DFT results

formula & symmetry & case & method & remark & result & experimental value \\
\hline
Al1 Lu1 O3 & P6$_3$/mmc & - & r2SCAN & - & crystal density 7.35 g/cm3; cohesion energy 6.82 eV per atom & Al1 Lu1 O3 (perovskite, Pnma): density = 8.34 g/cm³ (single crystal) \\
Li1 P1 Sr1 & P6$_3$/mmc & - & HSE06 & - & theoretical min. direct gap 2.18 eV & - \\
TiMo3B4 & Amm2 & - & PBEsol, Reuss's bound at 300 K & - & bulk modulus in the Reuss approximation at 300 K calculated with the PBEsol functional 294.1 GPa & - \\
NiCuSn2 & P63/mmc & pair: Cu Ni & PET-OMATPES scaled to r2SCAN, in a cluster expansion on structures that the potential relaxed and DFT didn't & or higher & temperature at which the structure becomes fully disordered in a machine-learning potential's cluster expansion, rescaled to DFT 4000 K & - \\